Computed values

compound, symmetry, case, theory, remark, result
H interstitial near the amorphous Al2O3/amorphous Si3N4 interface, -, "amorphous Al2O3 layer, 4.6 Å away from interface 1, bonded to 1 oxygen when the charge is +1 and to 1 aluminum when it is -1", HISS, "one site in one model; the H stays a proton, with its electrons on the stack's own atoms; its depth differs with its charge; the same calculation in HSE06 missed its lab check", defect effective U parameter centered on charge state 0 -3.08 eV
gaseous Ir(CO)(NH3), -, name: ammine(carbonyl)iridium, G0W0@ωB97X-D3(BJ)//ωB97X-D3(BJ), not checked against measurements, "binding energy of occupied level 7, counted from the highest, with levels of like energy grouped 13.3 eV; binding energy of occupied level 8, counted from the highest, with levels of like energy grouped 14.5 eV; binding energy of occupied level 9, counted from the highest, with levels of like energy grouped 15.7 eV; binding energy of occupied level 10, counted from the highest, with levels of like energy grouped 18.0 eV; binding energy of occupied level 11, counted from the highest, with levels of like energy grouped 18.6 eV; binding energy of occupied level 12, counted from the highest, with levels of like energy grouped 29.8 eV"
P21/c monoclinic phase of Hf0.5Zr0.5O2 with Na dopants at 6.25% of cation sites and charge-neutralizing O vacancies at 4.69% of sites, -, "0 GPa, Hf15Zr15Na2O61 quasirandom supercell, single configuration", r2SCAN+rVV10, not checked against measurements, K_VRH 192 GPa; modulus of rigidity (Hill average) 87 GPa
Hf0.5Zr0.5O2/SiO2 bilayer on (001) silicon, -, O atom (bonded to 3 Si at 1.75 to 1.86 Å; 4.3 Å from the defect's centre; 0.1 Å into the amorphous SiO2 from the Si/SiO2 interface at the channel's lower face) at an O vacancy (charge +2; 1.7 Å into the amorphous SiO2 from the SiO2/Hf0.5Zr0.5O2 interface nearest the channel's lower face) in a stack, PBEsol ΔSCF on HSE06 geometries, atoms' shifts narrowly missed their lab check; one small model of the interface, "XPS binding-energy shift of O 1s from the same atom's defect-free value 1.92 eV; O 1s chemical shift due to initial-state effects, relative to the same atom in the defect-free system 2.10 eV; final-state (screening) contribution to the O 1s binding energy shift relative to the same atom in the defect-free structure -0.18 eV"
Ta4N5, "I4/m, no. 87", "Bi on the Ta site, chemical-potential range limited by precipitation of the pure elements or by vacancies forming spontaneously, without other compounds as competing phases", optB86b-vdW on r2SCAN geometries, not checked against measurements, "defect formation energy of dissolved Bi, Ta-rich chemical potentials, bulk Bi reference 7.62 eV; defect formation energy of dissolved Bi, N-rich chemical potentials, bulk Bi reference 5.06 eV"
polar Pca2_1 Hf0.5Zr0.5O2(001) slab between the O faces of two RuO2(100) electrodes shorted together, -, "8 cation planes thick, ordered alloy, rutile RuO2 strained to fit the film, abrupt single-domain model, polarization counted from cubic fluorite, with 1/2 H added for each outermost cation at its top interface, polarized toward the top interface", r2SCAN+rVV10, not checked against measurements; an electrode reconstructed; sensitive to spin, out-of-plane electric field in the film (negative when opposite to the polarization) -7.7 MV/cm
a shorted capacitor of wurtzite ZnO (0001) between Zr-ended ZrN(111) electrodes, -, "8 cation planes thick, rock-salt ZrN strained to fit the film, single domain, planes counted from the interface that the polarization points away from", r2SCAN+rVV10, not checked against measurements; an interface reacted, layer-averaged cation Bader charge (cation layer 7) 0.92 e; layer-averaged cation Bader charge (cation layer 8) 0.30 e
reaction HCOOH* → HCOO* + H* on Ru(0001) precovered with 1.3 COD per nm², -, "1.59 nm² cell, cod: 1,5-cyclooctadiene", harmonic transition-state theory on rev-vdW-DF2, this method missed its lab check on clean surfaces' barriers, "log10 k_f(200 °C) in s⁻¹ 13.0; log10 k_f(300 °C) in s⁻¹ 13.0; log10 k_f(400 °C) in s⁻¹ 13.0; log10 of the reverse rate constant in s⁻¹ at 300 °C, per site at unit coverages 2.4"
reaction Al(N(CH3)2)3* → Al(N(CH3)2)2* + N(CH3)2* on Al/Sc-terminated Al3Sc(111) precovered with 10.3 Sc per nm², -, 2.03 nm² of surface per periodic cell, rev-vdW-DF2, the surface itself rearranges, "Al-N bond length in the transition state (breaking bond) 2.67 Å; rigid-slab imaginary frequency at the first-order saddle point, given as a positive number 125 cm^-1; net Bader charge of the adsorbate at the transition state -1.89 e; ZPE correction to the forward barrier -0.03 eV"
hydrolytic Si–O bond scission by water alone in aqueous SiF3-OGa(OH)2(H2O) (a molecular model of gallium silicate), -, associative reaction in pure water with 3 more waters included explicitly, r2SCAN-D4/SMD//B3LYP-D4, "this method missed its lab check; includes the metal's uptake of water; the metal may hold too few waters; forms with a further bridge, which can be much lower, were left out", ΔG_RC relative to isolated reactants (T = 25 °C) -27.2 kJ mol⁻¹; Gibbs free energy difference ΔG at 25 °C of transition state 1 (Si-O formation accompanied by H transfer) with respect to the sum of the isolated reactants 0.0 kJ mol⁻¹; Gibbs free energy of the first intermediate (adduct) relative to the separated reactants at 25 °C -17.2 kJ mol⁻¹; G(TS2) − G(separated reactants) for H transfer at 25 °C -3.1 kJ mol⁻¹; ΔG(separated reactants → adduct Int2) at 25 °C -15.3 kJ mol⁻¹; Gibbs free energy of TS3 (Si-O bond cleavage) relative to the separated reactants at 25 °C 10.6 kJ mol⁻¹
In-Zn-O in the amorphous phase (In:Zn at. ratio 1:2), -, "Zn atom (bonded to 5 O; 3.82 Å from the defect) at an O vacancy (charge 0; the missing O was bonded to 2 In and 2 Zn; nearest metals In at 1.5 Å, Zn at 1.9 Å, Zn at 2.4 Å, In at 2.5 Å and Zn at 2.9 Å)", LAK on r2SCAN geometries, such values missed their lab check; a learned potential made the glass; includes a lasting rearrangement of the glass, ⁶⁷Zn NQCC (C_Q) 8.6 MHz
wurtzite zinc(II) oxide, -, "P on the O site, μ_tot(q = +6) = 1 μB, μ_tot(q = +5) = 0 μB", DFT-r2SCAN, "it has rearranged away from the named sites; the same atoms are lower as another defect; an unsure charge correction; one vibration describes it poorly; one charge would lose its carrier to a band; such barriers missed their lab check, and real ones can be far lower", "classical thermal barrier for electron capture from the 1D configuration-coordinate model, starting charge state +6 1.33 eV; classical hole trapping barrier from configuration-coordinate potential energy curves, defect charge +5 before capture 0.88 eV"